Formula & Case & Functional & Remark & Result \\
\hline
H at the [11̄0]-tilt Σ3 (111) symmetric grain boundary in bcc Mo & interstitially segregated, 2.91 solute atoms per square nanometre & LAK + Landauer transport & the same calculation in r2SCAN missed its lab check on pure metals' clean boundaries & specific resistance added to the clean boundary's 0.092 fΩ m²; specific resistance 0.896 fΩ m²; mean electron reflection probability 51.0 %; Landauer conductance per area 0.5696 ×10¹⁵ S/m² \\
oxygen as an impurity at the asymmetrical 77° (9 5̄ 4̄ 3̄)//(3̄ 8 5̄ 7̄) boundary in h.c.p. ruthenium & lowest-energy configuration from the search, coverage 8.69 nm⁻² & PBEsol + Landauer transport & the same calculation in r2SCAN missed its lab check on pure metals' clean boundaries; the solute changed the boundary's structure; a lower structure may exist & specific resistance added to the clean boundary's 0.286 fΩ m²; specific resistance 0.992 fΩ m²; mean electron reflection probability (incident from the (9 -5 -4 -3) grain) 59.6 %; mean electron reflection probability (incident from the (-3 8 -5 -7) grain) 62.6 %; Landauer conductance per area 0.6162 ×10¹⁵ S/m² \\
O at the Σ3 (111)[1-10] symmetric tilt grain boundary (coherent twin) in fcc Cu & interstitial, 3.01 solute atoms per nm² & LAK + Landauer transport & the same calculation in r2SCAN missed its lab check on pure metals' clean boundaries & specific resistance added to the clean boundary's 0.406 fΩ m²; specific resistance 0.433 fΩ m²; mean electron reflection probability 32.6 %; Landauer conductance per area 0.7513 ×10¹⁵ S/m² \\
Cl substituting for Ru at the Σ3 (111)[1-10] symmetric tilt grain boundary in CsCl-type RuAl & 1.62 solute atoms per nm² & LAK + Landauer transport & the same calculation in r2SCAN missed its lab check on pure metals' clean boundaries; the functionals differ widely on the added resistance; may not be converged & specific resistance added to the clean boundary's 0.12 fΩ m²; specific resistance 1.65 fΩ m²; mean electron reflection probability 69.5 %; Landauer conductance per area 0.4222 ×10¹⁵ S/m² \\
Ti at the Σ11 (113)[1-10] symmetric tilt grain boundary in fcc Rh & substituting for Rh, 2.78 solute atoms per nm² & r2SCAN + Landauer transport & this method missed its lab check on pure metals' clean boundaries; may not be converged & specific resistance added to the clean boundary's 0.115 fΩ m²; specific resistance 0.309 fΩ m²; mean electron reflection probability 42.2 %; Landauer conductance per area 1.365 ×10¹⁵ S/m² \\